Computed values

When KPO₃ in Pnma is calculated with HSE, the calculated E_g is 6.69 eV.